Crystal; Space group; System; Method; Remark; Enthalpy of formation [eV per atom]
Sn₃SiO₈; Cmmm, No. 65; -; DFT-PBEsol; -; -1.97
NaLuMn2O6; Pmn21; -; PBE+U; -; -2.41
Ge2SbAlTe5; P3m1; P3m1 order with 30% unlike pairs; PET-MAD-S 1.6 (machine-learned potential); doubtful: it includes the strain energy of another functional's geometry; -0.17
WMoN2; P3m1; -; DFT (r2SCAN); -; -0.40
NiFe₇; C2/m, No. 12; -; DFT-PBE; doubtful: it includes the strain energy of another functional's geometry; 0.08
K2TiTeO6; Amm2; -; DFT-PBEsol; -; -1.89
Ir₄FeCrGe₂; R3̄m, No. 166; -; PW91; doubtful: it includes the strain energy of another functional's geometry; 0.02
scandium diiodide (ScI₂); Fm3̄m, No. 225; -; DFT-PBEsol; -; -0.99
ZrOS; F-43m; -; DFT (r2SCAN); -; -2.10
V3GaSn; Pnma; -; DFT-PBE; -; 0.06
La2TiMnO6; Fm-3m; -; DFT (r2SCAN); doubtful: it includes the strain energy of another functional's geometry; -3.20
Al₂Ga₄InScN₈; I4̄m2, No. 119; -; DFT-PBEsol; doubtful: it includes the strain energy of another functional's geometry; -0.98